Within DFT (LDA), CsScS₂ [P6₃/mmc] is found to have a theoretical smallest valence-to-conduction band gap at the same k-point of 2.252 eV.

Within DFT-PBEsol, ZrIrSb [F-43m] is found to have a formation energy of -1.0 eV per atom.

SnPbGe₂ [Pmc2₁] (biaxially strained by -0.8% in the (001) plane) was studied in DFT (r2SCAN), where its longest Sn bond length in the first coordination shell equals 2.667 Å and its relative change in the (001) interplanar spacing equals 0.322 %.

In₂GaAlSb₄ [P4̄m2] was studied in DFT (LDA), where its V/N equals 31 Å^3/atom.

LiZrIrSi [F4̄3m] was studied in DFT (LDA), where its electron effective mass m* equals 0.43 m₀.

LaTiTaO₆ [P3̄1c] ((0001) plane strained biaxially by +1%, remaining dimensions unchanged) was studied in optB88-vdW, where its theoretical band gap Eg equals 3.5 eV.

Within MACE-MPA-0 (machine-learned potential), Ti₃ZnAl₂ [P4/mmm] is found to have a stiffness matrix element C44 of 110.8 GPa, a νH of 0.272, a polycrystalline P-wave velocity of 6.807 km s⁻¹, a transverse sound velocity vt of the polycrystalline aggregate of 3.810 km s⁻¹ and a θD from the mean sound velocity of 501.6 K.

Within B1WC, PNO [Cc] is found to have a theoretical smallest valence-to-conduction band gap at the same k-point of 7.109 eV.

Within hybrid DFT (HSE06), Cd₂Si₂AsSb₃ [C2] is found to have a theoretical band gap Eg of 0.9 eV.

Ta₂InAl [I4̄m2] was studied in MACE-MPA-0 (machine-learned potential) (remark: without LO-TO splitting), where its highest phonon wavenumber at q = 0 (without LO–TO splitting) equals 149 cm^-1.

TaAu5 [C2/m] (-1.5% biaxial strain in the (001) plane) was studied in EAM (force field) (remark: doubtful: it relaxed to a cell whose proportions differ from the given one's by over 8%), where its V/N equals 17 Å^3/atom.

Zn₈Se₃Te₅ [P3m1] was studied in PET-OMAD-S (machine-learned potential), where its V/N equals 26 Å^3/atom.

Within r²SCAN+rVV10, ZrSn₂Te₆ [P3̄1m] (remark: doubtful: it relaxed to a cell whose proportions differ from the given one's by over 8%) is found to have a V/N of 32 Å^3/atom.

Y₂AgCu [P4/mmm] was studied in DFT-PBEsol, where its stiffness matrix element C13 equals 61.75 GPa, its stiffness matrix element C33 equals 108.5 GPa, its stiffness matrix element C44 equals 37.94 GPa, its unscreened plasma energy averaged over polarisation directions equals 4.968 eV, its ab-plane unscreened plasma frequency equals 4.943 eV and its c-axis unscreened plasma energy equals 5.016 eV.

Ta₄WV [P4/mmm] was studied in DFT (r2SCAN), where its ρ0 × λ (∥ c) equals 12.27 10⁻¹⁶ Ω m².

Within DFT (r2SCAN), CSi₃ [P6̄m2] (biaxially strained by +0.75% in the (0001) plane) is found to have a lowest zone-center optical phonon frequency (negative if imaginary) of 93.21 cm^-1.

Within CHGNet 0.3.0 (machine-learned potential), Zr₂CSb [P6₃/mmc] is found to have a lowest zone-center optical phonon frequency (negative if imaginary) of 23.94 cm^-1.

Zr3PdPt2Zn3In3 [Imm2] (at 20 GPa) was studied in DFT (r2SCAN), where its unit-cell parameter a equals 4.483 Å, its b equals 13.45 Å, its c-axis lattice parameter equals 6.348 Å, its D_calc equals 11.38 g/cc, its mean nearest-neighbour distance equals 2.730 Å and its shortest Zn–neighbor distance in the first coordination shell equals 2.715 Å.

Within hybrid DFT (HSE06), MgLu₃Y₂ [P4/mmm] is found to have a formation energy of 0.0 eV per atom.

GaBAs₂ [R3m] (biaxially strained by -0.5% in the (101̄0) plane) was studied in DFT (r2SCAN), where its V/N equals 18 Å^3/atom.

Within mBEEF, Cs₂CdO₂ [I4/mmm] is found to have an electron effective mass m* of 0.69 m₀.

Li2AuSi [F-43m] was studied in DFT-PBEsol, where its V/N equals 14 Å^3/atom.

TaMoAu₂ [Cmmm] was studied in DFT-PBEsol, where its formation energy equals 0.1 eV per atom.

Within DFT (r2SCAN), SrSnHgO₂Cl₂ [Cm] is found to have a transverse sound velocity vt of the polycrystalline aggregate of 1.709 km s⁻¹ and a θD from the mean sound velocity of 204.5 K.

Pb₂HgSSe₂ [P3m1] (in the Cd₂HgSSe₂ lattice) was studied in DFT-PBEsol (remark: doubtful: a control may not isolate what it is meant to, or may not be quite as described), where its average DOS within approximately ±0.2 eV of the Fermi level equals 0.263 states/eV per atom.

Within HISS, Zr₃Te₂Se [R32] is found to have a transverse sound velocity vt of the polycrystalline aggregate of 3.081 km s⁻¹ and a θD from the mean sound velocity of 361.2 K.

Ca₂La₄Pd₅Pt [I4/mmm] was studied in hybrid DFT (HSE06), where its formation energy equals -0.9 eV per atom.

Hf₄Zr [I4/m] was studied in DFT-PBEsol, where its V/N equals 22 Å^3/atom.

NaAgAl₂S₄ [I4̄] (biaxially strained by -2% in the (001) plane) was studied in HISS, where its theoretical smallest valence-to-conduction band gap at the same k-point equals 4.533 eV, its energy relative to the unstrained structure equals 2.761 meV/atom and its average in-plane stress (tensile positive) equals -1.023 GPa.

PtRh₃ [Pmm2] was studied in DFT (LDA), where its V/N equals 14 Å^3/atom.

CsKO₂Cl [Cm] was studied in HSEsol+SOC (remark: doubtful: the average over energy may be far from the value at the Fermi level itself, and can even change the other way), where its average DOS within approximately ±0.4 eV of the Fermi level equals 0.506 states/eV per atom.

Within DFT-PBEsol, Pb₄HgSTe₄ [R3̄m] (remark: doubtful: the cell is unstable against strain in DFT) is found to have a stiffness matrix element C11 of 58.85 GPa, a stiffness matrix element C12 of 51.18 GPa, a stiffness matrix element C13 of 39.92 GPa, a stiffness matrix element C33 of 65.34 GPa and a stiffness matrix element C44 of -16.05 GPa.